Simulation summary

When a Ge-on-Al substitution (Ge_{Al}) in AlVO₄ (No. 216) (25% Ge-doped) is calculated with B3PW91, the calculated max. energy gap near E_F is 3.774 eV, the calculated E_gap (HOMO-LUMO) is 0.000 eV, the total spin moment per cell is 1 μB and the maximum spin magnetic moment on a single atom is 0.267 μB. We ran HSE12s on a (001) slab of MgV₅Ru₆ (No. 71) (6.3 Å thick) and found that its calculated band-gap energy is 0.00 eV. We ran LDA on SrMgPdAg (No. 160) and found that its near-Fermi-level density of states (DOS, window half-width ≈ 0.4 eV) is 0.387 states/eV per atom. We ran HSE06 on a Ga-on-Ge substitution (Ga_{Ge}) (3-fold site) in LaPtGe₂ (No. 11) (1 out of 16) (remark: doubtful: it includes the strain energy of another functional's geometry) and found that its energy of substitution is 0.05 eV. When a neutral interstitial H atom (Hᵢ) in Sc₆In₂N (No. 225) (36 atoms/cell) is calculated with optPBE-vdW, the near-Fermi-level density of states (DOS, window half-width ≈ 0.4 eV) is 0.929 states/eV per atom. We ran N12 on a (001) slab of Zn₄Ga₅Al₂ (No. 12) (12.1 Å thick) (remark: doubtful: it includes the strain energy of another functional's geometry) and found that its γ_surf is 0.88 J/m². When MnCo₂Ga₃ (No. 123) is calculated with PBEsol, the near-Fermi-level density of states (DOS, window half-width ≈ 0.2 eV) is 0.429 states/eV per atom, the spin polarization ratio near the Fermi energy is -6.25 %, the isotropic shear modulus μ (Hill approximation) is 78.81 GPa, the aggregate Young's modulus Y (VRH) is 205.7 GPa, the stiffness matrix element C11 is 289.6 GPa and the stiffness matrix element C12 is 107.3 GPa. When BeZnTe₂ (No. 156) is calculated with r2SCAN+rVV10, the hole effective mass (harmonic mean over directions) is 0.330 m_e. When a La-on-Ba substitution (La_{Ba}) in BaAu₂In (No. 166) (1 out of 8) is calculated with r2SCAN+D4, the energy of substitution is 0.08 eV. When neutral In on the Sb site (In_{Sb}) (site 1 of 2) in In₄AsSb₃ (No. 2) (relative to the pure elements, supercell of 32 atoms) is calculated with SCAN+rVV10 (remark: doubtful: it includes the strain energy of another functional's geometry), the E_form is 0.01 eV. We ran LDA on neutral Cd on the Te site (Cd_{Te}) (next to 4 Cd) in Cd₃ZnS₂Te₂ (No. 156) (relative to the pure elements, supercell of 32 atoms) (remark: doubtful: it includes the strain energy of another functional's geometry) and found that its E_form is 2.59 eV. We ran PET-OMAD-S (machine-learned potential) on a (101) slab of SrRhGa (No. 129) (3.7 Å thick) and found that its γ_surf is 0.88 J/m². When the (100) surface of Tl2ZnF4 (I4/mmm) (4.1 Å film) is calculated with HISS, the electron affinity (EA) is 1.85 eV. We ran PBEsol on Ca2PdPtAu2Al4 (Amm2) and found that its ρ is 7.612 g cm⁻³, its avg. NN distance r_NN is 2.643 Å, its a is 5.818 Å, its b-axis length is 5.826 Å, its c-axis length is 11.37 Å and its average distance from Pt to its 5 nearest neighbors is 2.528 Å. We ran r2SCAN on Sn substituting for Ge in Rb2CdGe (Cmcm) (1 in 8) and found that its energy of substitution is -0.32 eV. When a Ga-on-Hg substitution (Ga_{Hg}) (site 1 of 2) in Hg₂Zn₄S₅Se (No. 156) (1 out of 6) is calculated with PET-OMat-S+D3(BJ) (machine-learned potential), the energy of substitution is -0.94 eV. When the (10-10) surface of Y3AsS2 (P-3m1) (10.2 Å film) is calculated with r2SCAN+rVV10, the work function φ is 3.44 eV. When a Ni-on-Hg substitution (Ni_{Hg}) in stannite-type Cu₂HgSnS₄ (1 out of 4) is calculated with TM (remark: doubtful: the moment doesn't fit the electron count, so bands are partly filled on this k-mesh), the calculated E_gap (HOMO-LUMO) is 0.000 eV. We ran MACE-MPA-0 (machine-learned potential) on YSiGeTaO₈ (No. 119) and found that its isotropic shear modulus μ (Hill approximation) is 69.83 GPa, its aggregate Young's modulus Y (VRH) is 185.4 GPa, its stiffness matrix element C11 is 302.3 GPa, its stiffness matrix element C12 is 65.56 GPa, its stiffness matrix element C13 is 118.7 GPa and its stiffness matrix element C33 is 454.7 GPa. When a (100) slab of Cd₂SeTe (No. 129) (8.3 Å thick) is calculated with HSE06 (remark: doubtful: this k-mesh is coarse for a metal), the electron affinity (EA) is 3.61 eV. We ran PBEsol on the neutral Al self-interstitial (Alᵢ) in Fe₂CoAl₄ (No. 139) (28 atoms/cell) (remark: doubtful: the average over energy may be far from the value at the Fermi level itself, and can even change the other way) and found that its near-Fermi-level density of states (DOS, window half-width ≈ 0.4 eV) is 0.672 states/eV per atom. We ran LDA on a (110) slab of Zr₄Ta₂C₅ (No. 12) (9.3 Å thick) and found that its near-Fermi-level density of states (DOS, window half-width ≈ 0.2 eV) is 0.494 states/eV per atom. When a (10-10) slab of La₃In₂Ge (No. 164) (14.0 Å thick) is calculated with AM05, the calculated band-gap energy is 0.00 eV. We ran PBEsol on a Sr-on-Ba substitution (Sr_{Ba}) (site 2 of 4) in Ba₇Al₁₃ (No. 164) (1 out of 14) and found that its energy of substitution is -0.02 eV. We ran r2SCAN on the neutral Na self-interstitial (Naᵢ) in Na₂AgSbBr₆ (No. 146) (30 atoms/cell) and found that its largest host-atom relaxation distance is 0.341 Å. We ran r2SCAN on W₄Ag (No. 87) and found that its near-Fermi-level density of states (DOS, window half-width ≈ 0.4 eV) is 0.746 states/eV per atom. When neutral Ni on the Pt site (Ni_{Pt}) (site 2 of 4) in TiPt₄Ni₃Si₈ (No. 6) (32 atoms/cell) is calculated with r2SCAN, the average displacement of first-nearest-neighbor atoms away from the defect site is -0.060 Å and the largest host-atom relaxation distance is 0.134 Å. We ran r2SCAN on Mg2ScTiRh2Pt2 (P-42m) (remark: doubtful: the cell and its end members may not have kept one structure) and found that its mixing energy relative to MgScRhPt and MgTiRhPt in the P-42m structure is 12.07 meV atom⁻¹. We ran r2SCAN on a neutral vacancy on the Hf sublattice (V_{Hf}) in HfRh₂Ga (No. 123) (32 atoms/cell) and found that its average displacement of first-nearest-neighbor atoms away from the defect site is -0.044 Å and its largest host-atom relaxation distance is 0.143 Å. We ran HSE06 on a neutral interstitial B atom (Bᵢ) in HfTi₄NbN₆ (No. 6) (24 atoms/cell) and found that its near-Fermi-level density of states (DOS, window half-width ≈ 0.4 eV) is 0.312 states/eV per atom. When CoNi2Zn (I4/mmm) is calculated with MACE-MPA-0 (machine-learned potential), the softest optical mode frequency at q = 0 (negative if unstable) is 161.8 1/cm. We ran rMS-RPBEl on an As-on-Sb substitution (As_{Sb}) in TiPd₂Sb (No. 123) (1 out of 8) and found that its near-Fermi-level density of states (DOS, window half-width ≈ 0.4 eV) is 0.652 states/eV per atom.